First-principles data

Crystal  System  Theory  Remark  Result
bare TiN(100) slab  reaction [C5H9O2]* + MoCl5 → Cl* + [C5H9O2]MoCl4* at a full inhibitor layer of pivalic acid (bound by tBuCOOH → C5H9O2* + ½ H2; 3.9 per nm²), 1.78 nm² surface unit cell, gas-phase pressure of 10 Pa  transition-state theory on optB88-vdW//r²SCAN+rVV10  not checked against measurements; each molecule is taken to wait as the bound ion; from a constrained structure, not a true saddle; the adsorbed precursor is ionized, so this holds only at about one per cell; the reference layer relaxed to a lower form; with estimated vibrations  log10 of the rate constant from the adsorbed state in s⁻¹ at 400 °C -18.3
amorphous HfO2 with 6.7 OH per nm²  reaction O-[C6H11]* + Ru(EtCp)2 → O-Ru(EtCp)* + [C6H11]EtCp (Ru(EtCp)2 = bis(ethylcyclopentadienyl)ruthenium) at a full inhibitor layer of 3-hexyne (bound by hexyne + H* → C6H11*; 2.5 per nm²), 1.19 nm² cell, gas at 10 Pa  transition-state theory on HSE06-D3(BJ)//r²SCAN+rVV10  not checked against measurements; an unconfirmed saddle; one patch of a glass that a learned potential made; with estimated vibrations  log10 of the rate constant from the adsorbed state in s⁻¹ at 250 °C -26.0